Computed values

Q: What does r2SCAN+rVV10 give for one Y atom on a free-standing 1H-MoSe2 sheet missing one complete MoSe_6 trigonal prism (as-landed position, N_sheet = 74 with PBC)?
A: The highest filled level relative to the vacuum (on the atom's side) is -5.45 eV and the lowest empty level relative to the vacuum (on the atom's side) is -5.12 eV.

Q: What does HSE06+rVV10 on r2SCAN+rVV10 geometries give for one Ta atom on substrate-free monolayer 1H-MoSe2 with a Mo-centred vacancy including three of its first-shell Se atoms (cut from the top face) (where the adatom comes to rest from above, 2D periodic sheet model with 77 atoms)?
A: The highest filled level relative to the vacuum (on the atom's side) is -5.61 eV and the lowest empty level relative to the vacuum (on the atom's side) is -4.83 eV.

Q: What does r2SCAN+rVV10 give for one scandium atom on an unsupported 1H-WS2 monolayer with two neighbouring sulfur vacancies on the upper side (where the adatom comes to rest from above, 2D periodic sheet model with 79 atoms)?
A: The highest filled level relative to the vacuum (on the atom's side) is -5.01 eV and the lowest empty level relative to the vacuum (on the atom's side) is -4.30 eV.

Q: What does HSE06+rVV10 on r2SCAN+rVV10 geometries give for one Cs atom on free-standing monolayer InSe with one Se vacancy in the upper face (where it lands from above, in a periodic sheet of 63 atoms)?
A: The highest filled level relative to the vacuum (on the atom's side) is -4.03 eV and the lowest empty level relative to the vacuum (on the atom's side) is -3.35 eV.

Q: What does r2SCAN+rVV10 give for single gallium atom on free-standing monolayer 1H-MoS2 with O in place of both S atoms of one column (as-landed position, N_sheet = 81 with PBC) (remark: the spin state depends on the k-mesh)?
A: The highest filled level relative to the vacuum (on the atom's side) is -4.34 eV and the lowest empty level relative to the vacuum (on the atom's side) is -4.25 eV.

Task: estimate the HSE06+rVV10 on r2SCAN+rVV10 geometries result for one Ga atom on free-standing monolayer 1H-WSe2 with two neighbouring Se vacancies in the upper face (where it lands from above, in a periodic sheet of 79 atoms).
Answer: highest filled level relative to the vacuum (on the atom's side) -5.43 eV and lowest empty level relative to the vacuum (on the atom's side) -4.46 eV

Q: What does r2SCAN+rVV10 give for one In adatom on freestanding perfect 1H-MoS2 monolayer with the in-plane lattice expanded by 4% biaxially (as-landed position, N_sheet = 81 with PBC) (remark: the spin state depends on the k-mesh)?
A: The highest filled level relative to the vacuum (on the atom's side) is -4.70 eV and the lowest empty level relative to the vacuum (on the atom's side) is -4.59 eV.

Task: estimate the r2SCAN+rVV10 result for Ga adatom on free-standing 1H-MoSe2 monolayer with a Mo monovacancy (as-landed position, N_sheet = 80 with PBC).
Answer: highest filled level relative to the vacuum (on the atom's side) -5.44 eV and lowest empty level relative to the vacuum (on the atom's side) -4.88 eV